Calculated properties

monoclinic ZrO2 (space group P21/c), Ti on Zr's site next to Y on Zr's site, charge 0, spin 1/2, about C1 symmetry, nucleus: Zr with 7 O at 2.01 to 2.35 Å, 2.19 Å from the atom with the most spin by PBEsol on HSE06 geometries (remark: a lower, rearranged state exists; the isotropic part lacks core polarization) -> Zr-91 spin-dipolar hyperfine constant A_dip (A∥ = A_iso + 2A_dip) -0.73 MHz
corundum (Al2O3), Zr–Cl complex (ZrAl–ClO), charge 0, spin 1, about C1 symmetry, nucleus: Zr with 5 O at 2.11 to 2.31 Å and 1 Cl at 2.35 Å, part of the defect and with the most spin by HSE06 hybrid DFT (remark: hardly checked against measurements for such a metal; the ground state is unsure; the orbital term is left out, and may be large; the isotropic part lacks core polarization) -> Zr-91 spin-dipolar hyperfine constant A_dip (A∥ = A_iso + 2A_dip) -10.5 MHz
HfZrO4 (space group Pc), Ga–Al complex (GaHf–AlZr), polar orthorhombic phase, Hf and Zr in alternate (001) planes, charge -1, spin 1/2, about C1 symmetry, nucleus: Zr with 7 O at 2.01 to 2.42 Å, 2.42 Å from the atom with the most spin by r²SCAN on HSE06 geometries (remark: this charge is never the stable one; the isotropic part lacks core polarization; in a test radical the isotropic part was over 25% off the all-electron value) -> Zr-91 spin-dipolar hyperfine constant A_dip (A∥ = A_iso + 2A_dip) 0.29 MHz
baddeleyite-type HfO2, Zr–La complex (ZrHf–LaHf), charge 0, spin 1/2, about C1 symmetry, nucleus: Zr with 7 O at 1.97 to 2.27 Å, part of the defect, 3.89 Å from the atom with the most spin by HSE06 hybrid DFT (remark: the isotropic part lacks core polarization) -> Zr-91 spin-dipolar hyperfine constant A_dip (A∥ = A_iso + 2A_dip) -0.08 MHz